HfTiO4 (P21) was studied in r2SCANh, where its calculated band gap equals 3.74 eV. Experiment gives HfTiO4 (orthorhombic, Pbcn) an optical gap of 3.42 eV (nanostructure, nanocrystalline sputtered film, allowed indirect transition, optical transmission).
The (11-20) face of SnCdSeTe (R3m) (film thickness 6.5 Å) was studied in r2SCAN+SOC (remark: doubtful: it includes the strain energy of another functional's geometry), where its surface energy σ equals 0.17 J m-2.
Within DFT-PBEsol, Mn2SeTe (R3m) (remark: not the ground state) is found to have a mean density of states in a window of roughly ±0.2 eV centred on EF of 0.573 states/eV per atom, an average vF of 2.102 10⁵ m/s, a near-EF spin polarization of -44.68 % and a highest spin moment of any atom of 4.187 μB.
In2GaAl2P5 (Cm) was studied in PBEsol+D3, where its calculated largest gap near EF equals 1.117 eV and its calculated ε(lowest unoccupied) − ε(highest occupied) equals 1.117 eV.
Within DFT-PBE, Li2HfWO6 (R3) is found to have a length of lattice vector a of 5.207 angstrom and a c of 13.94 angstrom.
Within PET-OMAD-S (machine-learned potential), NbSe2 (P63/mmc) (remark: doubtful: it includes the strain energy of another functional's geometry) is found to have an enthalpy of formation of -0.89 eV atom⁻¹.
A neutral interstitial copper atom (Cu(i)) in LiYS2 (R-3m) (28 atoms per supercell) was studied in DFT-PBEsol, where its calculated largest gap near EF equals 1.564 eV and its calculated ε(lowest unoccupied) − ε(highest occupied) equals 0.000 eV.
A neutral Ba vacancy in Ba2LaCu2TaO8 (P4/mmm) (28-atom cell, from the pure elements) was studied in DFT-PBEsol, where its E_form equals 7.62 eV.
Within PET-OMat-S (machine-learned potential), Ni4GeSi3 (Pmm2) is found to have a G_Hill of 52.45 GPa, a Young's modulus (Voigt–Reuss–Hill average) of 142.0 GPa and a ν_VRH of 0.354.
CoCu (P-6m2) was studied in DFT-PBEsol, where its lowest zone-centre optic mode frequency (negative when imaginary) equals 126.2 cm-1.
A bismuth-on-selenium substitution (BiSe) (site 3 of 4) in TaNbW2Se8 (Pmm2) (1-in-16 replacement) was studied in DFT-PBE, where its mean density of states in a window of roughly ±0.4 eV centred on EF equals 0.315 states/eV per atom.
The (11-20) face of CaCuP (P63/mmc) (film thickness 8.0 Å) was studied in DFT-PBEsol, where its E_vac − E_VBM equals 3.67 eV.